Within r²SCAN, the (011) facet of Al2HfO5 in No. 63 is found to have a VBM depth below vacuum of 6.77 eV.

The (10-10) facet of La3ReO6Cl3 in No. 176 was studied in r2SCAN+rVV10, where its VBM depth below vacuum equals 4.67 eV.

The (110) surface of Be3ZnGa4As4Te4 in P2221 was studied in r²SCAN, where its VBM depth below vacuum equals 5.25 eV.

Within r²SCAN, the (100) facet of Ca26GeS27 in No. 225 is found to have a VBM depth below vacuum of 4.67 eV.

Within r²SCAN, the (110) surface of NbO2 in P21/c is found to have a VBM depth below vacuum of 4.36 eV.

The (110) facet of MgCdAs4 in No. 14 was studied in r²SCAN, where its VBM depth below vacuum equals 4.44 eV.

Within r2SCAN+rVV10, the (0001) facet of BiInSe3 in No. 150 is found to have a VBM depth below vacuum of 6.24 eV.

The (010) surface of KNaB2Te2O10 in Pna21 was studied in r²SCAN, where its VBM depth below vacuum equals 5.48 eV.